Computed values

the tungsten silicide WSi [P4/nmm, no. 129] was studied in GGA-PBEsol, where its c13 equals 177.0 GPa, its c33 equals 444.2 GPa, its c44 equals 218.4 GPa, its Voigt-Reuss-Hill Poisson ratio ν_VRH equals 0.226, its aggregate compressional wave velocity VP equals 6.195 km/s and its isotropic aggregate VS equals 3.686 km/s. Within GGA-PBEsol, the tin carbide SnC [P3m1, no. 156] (ε_biax = +2.4% in the (0001) plane) is found to have a strain-induced change in total energy of 17.81 meV per atom and a ⟨σ∥⟩ (tension positive) of 7.138 GPa. Within SCAN, the potassium magnesium silver telluride KMgAgTe2 [I-4m2, no. 119] (remark: doubtful: it includes the strain energy of another functional's geometry) is found to have a formation energy of -0.9 eV atom⁻¹. Within r²SCAN, the cesium potassium osmium oxide CsKOsO4 [I-4, no. 82] is found to have a min. optical phonon freq. at Γ (imag. as negative) of 60.99 1/cm, an average electronic part of the relative permittivity of 2.377 and a long-wavelength refractive index n∞ averaged over polarisation directions of 1.542. the sodium yttrium bismuth oxide Na2YBiO4 [P2/m, no. 10] was studied in GGA-PBEsol, where its static relative permittivity equals 38. Cd4SnGeO8 [C2/m, no. 12] (ε_biax = +1.5% in the (010) plane) was studied in r2SCAN+D3(BJ), where its cell volume per atom equals 13 A^3/atom. Within MS2, Ti2NiPtGe2 [P-4m2] (remark: doubtful: it includes the strain energy of another functional's geometry) is found to have a TiPtGe–TiNiGe mixing energy (F-43m endmembers as reference) of 22.04 meV per atom. Si2GeC [P-4m2, no. 115] was studied in AM05 (remark: doubtful: the cell and its end members may not have kept one structure), where its SiC–SiGe mixing energy (F-43m endmembers as reference) equals 418.2 meV per atom. Within r²SCAN, LaCuZn2 [R3m] is found to have a formation energy of -0.3 eV atom⁻¹. the Y-Sc-Pt compound YScPt [P4/nmm, no. 129] was studied in HSE, where its density of states N(E) averaged over approximately EF ± 0.2 eV equals 1.394 states/eV per atom. Within r2SCAN+D3(BJ), the hafnium palladium silicide Hf2PdSi2 [Immm, no. 71] (pressurized to 1.5 GPa) is found to have a density of states N(E) averaged over approximately EF ± 0.2 eV of 0.480 states/eV per atom. Mg3Zn5S7Se [P3m1, no. 156] was studied in GGA-PBEsol, where its c13 equals 43.05 GPa, its c33 equals 120.7 GPa, its c44 equals 20.10 GPa, its Voigt-Reuss-Hill Poisson ratio ν_VRH equals 0.334, its aggregate compressional wave velocity VP equals 5.377 km/s and its isotropic aggregate VS equals 2.687 km/s.